{"compound": "C4Cs2N4Ni (112)", "space_group": "I4/mcm", "system": "no spin", "method": "r2SCAN meta-GGA", "surface energy per unit area [J/m2]": 0.1}
{"compound": "EuHg7S8Se8Zn8 (01-15)", "space_group": "R3m", "method": "r2SCAN+rVV10", "surface energy per unit area [J/m2]": 0.5}
{"compound": "AlCoO3 (0001)", "space_group": "P63/mmc", "system": "no spin", "method": "r2SCAN meta-GGA", "remark": "may be polar", "surface energy per unit area [J/m2]": 2.0}
{"compound": "Tl2WO4 (thallium(I) tungstate)", "space_group": "P212121", "system": "(013)-oriented surface", "method": "r2SCAN+rVV10", "surface energy per unit area [J/m2]": 0.4}
{"compound": "CuLuO2 (11-20)", "space_group": "P63/mmc", "method": "r2SCAN meta-GGA", "surface energy per unit area [J/m2]": 1.2}
{"compound": "Mo4Nb7O32Re (02-1)", "space_group": "P1", "method": "r2SCAN meta-GGA", "surface energy per unit area [J/m2]": 0.5}
{"compound": "BeGa2N4Si (110)", "space_group": "I-4", "method": "r2SCAN meta-GGA", "surface energy per unit area [J/m2]": 3.4}
{"compound": "B4Nb3W (104)", "space_group": "Amm2", "method": "r2SCAN meta-GGA", "surface energy per unit area [J/m2]": 3.4}
{"compound": "CaRh3Si2 (001)", "space_group": "Imma", "method": "r2SCAN meta-GGA", "surface energy per unit area [J/m2]": 1.9}
{"compound": "AuIn2PdRh (001)", "space_group": "P2/m", "method": "r2SCAN+rVV10", "surface energy per unit area [J/m2]": 1.2}
{"compound": "In2O6TiZn (012)", "space_group": "Pmmn", "method": "r2SCAN meta-GGA", "surface energy per unit area [J/m2]": 1.1}
{"compound": "NbAs (niobium arsenide)", "space_group": "P-6m2", "system": "(10-10)-oriented surface", "method": "r2SCAN meta-GGA", "surface energy per unit area [J/m2]": 2.2}
{"compound": "BeSe2Zn (210)", "space_group": "Pm", "method": "r2SCAN meta-GGA", "surface energy per unit area [J/m2]": 0.4}
{"compound": "Al12As23Ga11Ge2 (01-14)", "space_group": "P3m1", "method": "r2SCAN meta-GGA", "surface energy per unit area [J/m2]": 0.8}
{"compound": "Pd4Sn (10-14)", "space_group": "R-3m", "method": "r2SCAN meta-GGA", "surface energy per unit area [J/m2]": 1.4}
{"compound": "Tm3AlO6", "space_group": "R-3", "system": "(21-31) surface", "method": "r2SCAN meta-GGA", "remark": "may be polar", "surface energy per unit area [J/m2]": 1.5}
{"compound": "Li2NdPrTe4 (31-1)", "space_group": "P2/m", "method": "r2SCAN meta-GGA", "surface energy per unit area [J/m2]": 0.3}
{"compound": "BaBiSn2 (10-11)", "space_group": "R-3m", "method": "r2SCAN+rVV10", "surface energy per unit area [J/m2]": 0.6}
{"compound": "ScNi4Si", "space_group": "P63/mmc", "system": "(11-22) surface, no spin", "method": "r2SCAN meta-GGA", "surface energy per unit area [J/m2]": 1.9}
{"compound": "Mo2NiO7 (010)", "space_group": "P-1", "method": "r2SCAN+U+rVV10", "surface energy per unit area [J/m2]": 0.6}
{"compound": "Cu3LaNi4O12 (110)", "space_group": "Im-3", "method": "r2SCAN meta-GGA", "surface energy per unit area [J/m2]": 1.3}
{"compound": "ZrZn2Al", "space_group": "P4/mmm", "system": "(110) surface", "method": "DFT (PBEsol)", "surface energy per unit area [J/m2]": 1.9}
{"compound": "Cu17GaP9 (211)", "space_group": "I-4m2", "method": "r2SCAN meta-GGA", "surface energy per unit area [J/m2]": 0.9}
{"compound": "Cl4In3K (11-20)", "space_group": "R3m", "method": "r2SCAN+rVV10", "surface energy per unit area [J/m2]": 0.2}